Computed values

r²SCAN gives YTlCs$_{2}$F$_{6}$ [No. 225] a mass per unit volume of 4.98 g/cc and an E$_{coh}$ per atom of 4.63 eV atom⁻¹.
r²SCAN predicts that Ba$_{4}$Sb$_{3}$ [No. 220] has a mass per unit volume of 5.21 g/cc, an E$_{hull}$ (compound itself excluded from the hull) of 35 meV atom⁻¹, an E$_{coh}$ per atom of 3.52 eV atom⁻¹ and a DOS at E$_{F}$ of 1.12 per eV per atom.
r2SCAN+rVV10 predicts that K2MgCl4 [I4/mmm] has a mass per unit volume of 2.18 g/cc, an E$_{hull}$ (compound itself excluded from the hull) of 14 meV atom⁻¹ and an E$_{coh}$ per atom of 3.55 eV atom⁻¹.
GGA-PBE predicts that WAlB [Cmcm] has a mass per unit volume of 10.47 g/cc, an E$_{hull}$ (compound itself excluded from the hull) of -20 meV atom⁻¹, an E$_{coh}$ per atom of 6.33 eV atom⁻¹ and a DOS at E$_{F}$ of 0.20 per eV per atom.
r2SCAN+U predicts that VMnO$_{3}$ [No. 63] has a mass per unit volume of 3.45 g/cc.
r2SCAN+U predicts that Ni$_{2}$LaBa$_{5}$O$_{10}$ [No. 42] has a mass per unit volume of 6.17 g/cc, an E$_{hull}$ (compound itself excluded from the hull) of 51 meV atom⁻¹ and a DOS at E$_{F}$ of 0.43 per eV per atom.
r2SCAN+U predicts that VMgLa$_{2}$O$_{6}$ [No. 148] has a mass per unit volume of 6.26 g/cc and an E$_{hull}$ (compound itself excluded from the hull) of -25 meV atom⁻¹.
r²SCAN gives MnCoNa$_{2}$O$_{4}$ [No. 10] a mass per unit volume of 4.70 g/cc and an E$_{coh}$ per atom of 4.46 eV atom⁻¹.
r2SCAN+rVV10 predicts that HgAu$_{3}$ [No. 166] has a mass per unit volume of 18.06 g/cc, an E$_{hull}$ (compound itself excluded from the hull) of 62 meV atom⁻¹, an E$_{coh}$ per atom of 2.99 eV atom⁻¹ and a DOS at E$_{F}$ of 0.26 per eV per atom.
r2SCAN+U predicts that Co$_{3}$Ba$_{3}$O$_{8}$ [No. 11] has a mass per unit volume of 6.05 g/cc.
r²SCAN predicts that Zr$_{2}$Ge [No. 139] has a mass per unit volume of 7.06 g/cc, an E$_{hull}$ (compound itself excluded from the hull) of 57 meV atom⁻¹, an E$_{coh}$ per atom of 5.84 eV atom⁻¹ and a DOS at E$_{F}$ of 0.52 per eV per atom.
r²SCAN gives RhNi$_{2}$LuB$_{2}$ [No. 74] a mass per unit volume of 10.32 g/cc, an E$_{hull}$ (compound itself excluded from the hull) of -25 meV atom⁻¹, an E$_{coh}$ per atom of 5.90 eV atom⁻¹ and a DOS at E$_{F}$ of 0.31 per eV per atom.